Simulation summary

Compound  Symmetry  System  Functional  Remark  Arrhenius activation energy at 300 °C of the net-transport (not tracer) diffusivity of Ir (along a) [eV]  Log10 of the net-transport (not tracer) diffusivity of Ir in cm²/s at 100 °C (along a)  Log10 of the net-transport (not tracer) diffusivity of Ir in cm²/s at 300 °C (along a)  Log10 of the net-transport (not tracer) diffusivity of Ir in cm²/s at 400 °C (along a)  Prefactor of the net-transport (not tracer) diffusivity of Ir (along a) [cm²/s]  Activation volume of the net-transport (not tracer) diffusivity of Ir (along a) [atomic volumes]
IrSi  Pnma  0.2 at.% excess Ir  r²SCAN + transition-state theory with r²SCAN vibrations  this method missed its lab check on diffusion in compounds; the perfect crystal would probably distort at 0 K; a lower path may exist; the crystal distorts easily, so it may depend on the cell; may not be converged with the cell's size  2.08  -34.0  -24.2  -21.5  1e-06  0.75